Crystal  Symmetry  System  Functional  Remark  Result  measured
ordered Sc0.75Al0.25N  Pm-3m, no. 221  point defect O_i^{0}, 32 atoms per supercell, pure elements as reference  vdW-DF-cx  doubtful: it includes the strain energy of another functional's geometry  energy of formation 1.14 eV  -
Pt1 S6 Sn2  P-3m1, no. 164  point defect As_S (site 1 of 3), sublattice concentration 1/24  DFT (LDA)  doubtful: it includes the strain energy of another functional's geometry  substitution energy E_sub 0.87 eV  -
As1 B1 Ga1 P1  R3m, no. 160  -  DFT-r2SCAN  -  DOS near E_F (about ±0.4 eV) 0.043 states/eV per atom  -
Zn6As3BrCl2  P31m  (10-10) surface, 6.2 Å film  DFT-PBEsol  -  electron affinity 3.95 eV  -
Cr2GaC MAX phase  P6_3/mmc, no. 194  point defect Vac_Cr^{0}, simulation box of 32 atoms  DFT-PBEsol  -  average outward relaxation of the first-neighbor shell around the defect -0.076 Å; largest displacement magnitude among host-lattice atoms 0.079 Å  -
Co1 Cu1  P-3m1, no. 164  -  MACE-MPA-0 (machine-learned potential)  -  elastic stiffness constant C44 50.49 GPa  -
B2 Co1 Fe3(1 1 0) surface  Fmm2, no. 42  7.2 Å thick layer  DFT-r2SCAN  -  electron work function 4.08 eV  -
Cl1 N1 Pt2  P-4m2, no. 115  point defect Te_Cl, sublattice concentration 1/8  DFT-PBEsol  -  lattice parameter a 3.053 Å; unit-cell edge length c 6.562 Å; relative change in volume per atom 1.915 %  -
ordered AlAs0.5Sb0.5(11-20) surface  R3m, no. 160  10.4 Å thick layer  DFT-PBEsol  -  electron affinity 4.57 eV  -
Cu10 Hg2 S13 Sb4  I-42m, no. 121  point defect Ca_Cu (site 1 of 3), sublattice concentration 1/10  RPBE  doubtful: it includes the strain energy of another functional's geometry  substitution energy E_sub -2.84 eV  -
rock salt TaC(0 0 1) surface  Fm-3m, no. 225  17.9 Å thick layer  DFT (LDA)  -  surface formation energy 2.08 J m-2  TaC (phase not stated): mean surface energy 1.29 J/m² (1373 K)
Ni1 Pd3  Pm-3m, no. 221  -  DFT-PBEsol  -  DOS near E_F (about ±0.4 eV) 1.542 states/eV per atom; spin polarization around the Fermi energy -39.19 %; isotropic shear modulus μ (Hill approximation) 68.92 GPa; Young's modulus (Voigt–Reuss–Hill average) 185.9 GPa; maximum zone-centre vibrational frequency of the computational cell 240.8 cm⁻¹; max. atomic spin moment m_s 0.765 μB  -
As1 P1 Se10 Ti2 Tl2  Cm, no. 8  2D slab, 1-layer-thick film  DFT (LDA)  -  cleavage energy 0.25 J m-2  -
3R-NbS2  R3m, no. 160  -  RPBE  -  DOS near E_F (about ±0.2 eV) 0.869 states/eV per atom; average band velocity magnitude at E_F 2.444 10⁵ m/s  -
defect chalcopyrite CdGa2Te4  I-4, no. 82  point defect Vac_Cd^{0}, 35 atoms per supercell, pure elements as reference  RPBE  doubtful: it includes the strain energy of another functional's geometry  energy of formation 1.67 eV  -
W2MoSi4Ge2  C2  (001) surface, 20.1 Å film  HSEsol  -  electron work function 4.35 eV  -
InAlN2  P3m1  (11-20) surface, 8.3 Å film  HSE06@PBE  -  calculated minimum direct energy gap 1.976 eV  Al0.5In0.5N (alloy, wurtzite, P63mc): optical gap 2.56 eV (film, sputtered on sapphire, degenerate n-type 10^20-10^21 cm-3, Burstein-Moss shifted)
ordered Hf0.5Ti0.5S2  P2/m, no. 10  2D slab, 1-layer-thick film  optB88-vdW  -  calculated band-gap energy 0.43 eV  -
ordered Sn0.25Ge0.75O  -  2D slab  PET-OMAD-S (machine-learned potential)  doubtful: it relaxed to a cell whose proportions differ from the given one's by over 8%  enthalpy of mixing from the two-dimensional end members SnO and GeO of the same structure type -0.759 meV atom⁻¹  -
NaCl-type SrS(1 1 0) surface  -  16.9 Å thick layer  DFT-r2SCAN  -  ionization energy 4.27 eV  -
Ge1 In2 Te4  R-3m, no. 166  -  optB88-vdW  -  DOS near E_F (about ±0.2 eV) 0.230 states/eV per atom  -
Ba3 P2 S1 Zn1(1 1 0) surface  P4/mmm, no. 123  9.9 Å thick layer  SevenNet-0 (machine-learned potential)  -  surface formation energy 0.27 J m-2  -
GaAlB2N4  Cm  (010) surface, 7.1 Å film  PBE+D3(BJ)  -  electron affinity 3.18 eV  -
TiAl2  I41/amd  (001) surface, 18.1 Å film  PET-OMat-S (machine-learned potential)  -  surface formation energy 1.54 J m-2  -